DFT results

r2SCAN+rVV10 predicts that a ZrO2(001) thin-film capacitor (polar Pca21 phase, LaO-terminated LaNiO3(001) electrodes, short-circuited) (8 cation planes thick, cubic perovskite LaNiO3 strained to fit the film, abrupt single-domain model, polarization counted from cubic fluorite, planes counted from the interface that the polarization points away from) (remark: not checked against measurements; the electrode is strained by up to 5.7%; an electrode reconstructed) has an out-of-plane polar cation-anion offset in cation plane 2 of 0.28 Å, an out-of-plane polar cation-anion offset in cation plane 3 of 0.28 Å, an out-of-plane polar cation-anion offset in cation plane 4 of 0.28 Å, an out-of-plane polar cation-anion offset in cation plane 5 of 0.28 Å, an out-of-plane polar cation-anion offset in cation plane 6 of 0.27 Å and an out-of-plane polar cation-anion offset in cation plane 7 of 0.27 Å.
r2SCAN+rVV10 gives a polar orthorhombic Hf0.5Zr0.5O2(001) thin film (space group Pca2_1) with silicon-terminated WSi2(001) top and bottom electrodes shorted together (8 cation planes thick, ordered alloy, tetragonal WSi2 strained to fit the film, abrupt single-domain model, polarization counted from cubic fluorite, polarized from bottom to top, with one O moved from the film's outermost layer into the electrode at the top interface, one per 53 Å², neutral cell, planes counted from the interface that the polarization points away from) (remark: not checked against measurements) an out-of-plane polar cation-anion offset in cation plane 2 of 0.30 Å, an out-of-plane polar cation-anion offset in cation plane 3 of 0.31 Å, an out-of-plane polar cation-anion offset in cation plane 4 of 0.31 Å, an out-of-plane polar cation-anion offset in cation plane 5 of 0.31 Å, an out-of-plane polar cation-anion offset in cation plane 6 of 0.32 Å and an out-of-plane polar cation-anion offset in cation plane 7 of 0.33 Å.
r2SCAN+rVV10 predicts that the NbN/o-Hf0.5Zr0.5O2/NbN stack in short circuit ((001)-oriented Pca2_1 film, N-terminated (111) electrodes) (8 cation planes thick, ordered alloy, rock-salt NbN strained to fit the film, abrupt single-domain model, polarization counted from cubic fluorite, planes counted from the interface that the polarization points away from) (remark: not checked against measurements; an electrode reconstructed) has an out-of-plane polar cation-anion offset in cation plane 2 of 0.41 Å, an out-of-plane polar cation-anion offset in cation plane 3 of 0.36 Å, an out-of-plane polar cation-anion offset in cation plane 4 of 0.37 Å, an out-of-plane polar cation-anion offset in cation plane 5 of 0.38 Å, an out-of-plane polar cation-anion offset in cation plane 6 of 0.39 Å and an out-of-plane polar cation-anion offset in cation plane 7 of 0.40 Å.
r2SCAN+rVV10 gives the Ir/o-Hf0.5Zr0.5O2/Ir stack in short circuit ((001)-oriented Pca2_1 film, (110)-oriented metal) (abrupt monodomain MFM stack, ordered alloy of 8 cation layers, fcc Ir strained to the ferroelectric's lattice, P with respect to cubic fluorite, layers numbered from tail to head of P) (remark: not checked against measurements) an out-of-plane polar cation-anion offset in cation plane 2 of 0.30 Å, an out-of-plane polar cation-anion offset in cation plane 3 of 0.31 Å, an out-of-plane polar cation-anion offset in cation plane 4 of 0.31 Å, an out-of-plane polar cation-anion offset in cation plane 5 of 0.31 Å, an out-of-plane polar cation-anion offset in cation plane 6 of 0.32 Å and an out-of-plane polar cation-anion offset in cation plane 7 of 0.33 Å.
r2SCAN+rVV10 gives the Mo/o-Hf0.5Zr0.5O2/Mo stack in short circuit ((001)-oriented Pca2_1 film, (110)-oriented metal) (8 cation planes thick, ordered alloy, bcc Mo strained to fit the film, abrupt single-domain model, polarization counted from cubic fluorite, polarized from bottom to top, with one O vacancy between cation planes 5 and 6 from the bottom, on a site that is fourfold in the bulk, one per 79 Å², neutral cell, planes counted from the interface that the polarization points away from) (remark: not checked against measurements) an out-of-plane polar cation-anion offset in cation plane 2 of 0.27 Å, an out-of-plane polar cation-anion offset in cation plane 3 of 0.28 Å, an out-of-plane polar cation-anion offset in cation plane 4 of 0.28 Å, an out-of-plane polar cation-anion offset in cation plane 5 of 0.28 Å, an out-of-plane polar cation-anion offset in cation plane 6 of 0.29 Å and an out-of-plane polar cation-anion offset in cation plane 7 of 0.28 Å.
r2SCAN+rVV10 gives the Pt/o-Hf0.5Zr0.5O2/Pt stack in short circuit ((001)-oriented Pca2_1 film, (110)-oriented metal) (8 cation planes thick, ordered alloy, fcc Pt strained to fit the film, abrupt single-domain model, polarization counted from cubic fluorite, polarized from bottom to top, with one O vacancy in the outermost layer at the top interface, one per 79 Å², neutral cell, planes counted from the interface that the polarization points away from) (remark: not checked against measurements; the electrode is strained by up to 5.7%; an electrode reconstructed) an out-of-plane polar cation-anion offset in cation plane 2 of 0.32 Å, an out-of-plane polar cation-anion offset in cation plane 3 of 0.32 Å, an out-of-plane polar cation-anion offset in cation plane 4 of 0.32 Å, an out-of-plane polar cation-anion offset in cation plane 5 of 0.33 Å, an out-of-plane polar cation-anion offset in cation plane 6 of 0.34 Å and an out-of-plane polar cation-anion offset in cation plane 7 of 0.34 Å.
r2SCAN+rVV10 predicts that the W/o-Hf0.5Zr0.5O2/W stack in short circuit ((001)-oriented Pca2_1 film, (110)-oriented metal) (8 cation planes thick, ordered alloy, bcc W strained to fit the film, abrupt single-domain model, polarization counted from cubic fluorite, planes counted from the interface that the polarization points away from) (remark: not checked against measurements) has an out-of-plane polar cation-anion offset in cation plane 2 of 0.29 Å, an out-of-plane polar cation-anion offset in cation plane 3 of 0.31 Å, an out-of-plane polar cation-anion offset in cation plane 4 of 0.31 Å, an out-of-plane polar cation-anion offset in cation plane 5 of 0.31 Å, an out-of-plane polar cation-anion offset in cation plane 6 of 0.32 Å and an out-of-plane polar cation-anion offset in cation plane 7 of 0.32 Å.
r2SCAN+rVV10 predicts that a polar orthorhombic Hf0.5Zr0.5O2(001) thin film (space group Pca2_1) with cobalt-terminated CoSi2(001) top and bottom electrodes shorted together (8 cation planes thick, ordered alloy, fluorite-type CoSi2 strained to fit the film, abrupt single-domain model, polarization counted from cubic fluorite, planes counted from the interface that the polarization points away from) (remark: not checked against measurements; the electrode is strained by up to 5.1%) has an out-of-plane polar cation-anion offset in cation plane 2 of 0.35 Å, an out-of-plane polar cation-anion offset in cation plane 3 of 0.36 Å, an out-of-plane polar cation-anion offset in cation plane 4 of 0.36 Å, an out-of-plane polar cation-anion offset in cation plane 5 of 0.36 Å, an out-of-plane polar cation-anion offset in cation plane 6 of 0.37 Å and an out-of-plane polar cation-anion offset in cation plane 7 of 0.39 Å.
r2SCAN+rVV10 predicts that the Hf/o-HfO2/Hf stack in short circuit ((001)-oriented Pca2_1 film, (0001)-oriented metal) (8 cation planes thick, hcp Hf strained to fit the film, abrupt single-domain model, polarization counted from cubic fluorite, planes counted from the interface that the polarization points away from) (remark: not checked against measurements; the electrode is strained by up to 5.6%) has an out-of-plane polar cation-anion offset in cation plane 2 of 0.30 Å, an out-of-plane polar cation-anion offset in cation plane 3 of 0.31 Å, an out-of-plane polar cation-anion offset in cation plane 4 of 0.31 Å, an out-of-plane polar cation-anion offset in cation plane 5 of 0.31 Å, an out-of-plane polar cation-anion offset in cation plane 6 of 0.32 Å and an out-of-plane polar cation-anion offset in cation plane 7 of 0.32 Å.
r2SCAN+rVV10 predicts that the Ni/o-Hf0.5Zr0.5O2/Ni stack in short circuit ((001)-oriented Pca2_1 film, (110)-oriented metal) (abrupt monodomain MFM stack, ordered alloy of 8 cation layers, fcc Ni strained to the ferroelectric's lattice, P with respect to cubic fluorite, layers numbered from tail to head of P) (remark: not checked against measurements) has an out-of-plane polar cation-anion offset in cation plane 2 of 0.33 Å, an out-of-plane polar cation-anion offset in cation plane 3 of 0.33 Å, an out-of-plane polar cation-anion offset in cation plane 4 of 0.33 Å, an out-of-plane polar cation-anion offset in cation plane 5 of 0.34 Å, an out-of-plane polar cation-anion offset in cation plane 6 of 0.35 Å and an out-of-plane polar cation-anion offset in cation plane 7 of 0.36 Å.
r2SCAN+rVV10 predicts that a shorted capacitor of polar (Pca21) HfO2 (001) between C-ended TaC(111) electrodes (8 cation planes thick, rock-salt TaC strained to fit the film, single domain, polarization counted from cubic fluorite, planes counted from the interface that the polarization points away from) (remark: not checked against measurements; an electrode reconstructed; an interface reacted) has an out-of-plane polar cation-anion offset in cation plane 2 of 0.31 Å, an out-of-plane polar cation-anion offset in cation plane 3 of 0.33 Å, an out-of-plane polar cation-anion offset in cation plane 4 of 0.33 Å, an out-of-plane polar cation-anion offset in cation plane 5 of 0.34 Å, an out-of-plane polar cation-anion offset in cation plane 6 of 0.34 Å and an out-of-plane polar cation-anion offset in cation plane 7 of 0.35 Å.
r2SCAN+rVV10 gives the TaN/o-Hf0.5Zr0.5O2/TaN stack in short circuit ((001)-oriented Pca2_1 film, Ta-terminated (111) electrodes) (8 cation planes thick, ordered alloy, rock-salt TaN strained to fit the film, abrupt single-domain model, polarization counted from cubic fluorite, planes counted from the interface that the polarization points away from) (remark: not checked against measurements; an electrode reconstructed) an out-of-plane polar cation-anion offset in cation plane 2 of 0.31 Å, an out-of-plane polar cation-anion offset in cation plane 3 of 0.32 Å, an out-of-plane polar cation-anion offset in cation plane 4 of 0.32 Å, an out-of-plane polar cation-anion offset in cation plane 5 of 0.32 Å, an out-of-plane polar cation-anion offset in cation plane 6 of 0.33 Å and an out-of-plane polar cation-anion offset in cation plane 7 of 0.32 Å.